{"compound": "atomic I adsorbed on Al/Cu-terminated θ-CuAl2(101)", "method": "detailed balance with unit sticking on r2SCAN+rVV10//rev-vdW-DF2", "remark": "the same calculation in rev-vdW-DF2 missed its lab check on binding energies", "log10 of the desorption rate constant in s⁻¹ (200 °C)": -17.7, "log10 of the desorption rate constant in s⁻¹ (300 °C)": -12.2, "log10 of the desorption rate constant in s⁻¹ (400 °C)": -8.4}
{"compound": "adsorbed AlH2(CH3) on the Al/Cu-terminated (001) facet of the η2 phase of CuAl (lattice parameters a > c > b)", "method": "detailed balance with unit sticking on RPBE//rev-vdW-DF2", "remark": "the same calculation in rev-vdW-DF2 missed its lab check on binding energies", "log10 of the desorption rate constant in s⁻¹ (200 °C)": 0.0, "log10 of the desorption rate constant in s⁻¹ (300 °C)": 3.0, "log10 of the desorption rate constant in s⁻¹ (400 °C)": 5.1}
{"compound": "Al-terminated Ni2Al3(10-11) slab carrying adsorbed Al(N(CH3)2)F2", "method": "detailed balance with unit sticking on RPBE//rev-vdW-DF2", "remark": "the same calculation in rev-vdW-DF2 missed its lab check on binding energies", "log10 of the desorption rate constant in s⁻¹ (200 °C)": -1.6, "log10 of the desorption rate constant in s⁻¹ (300 °C)": 1.9, "log10 of the desorption rate constant in s⁻¹ (400 °C)": 4.3}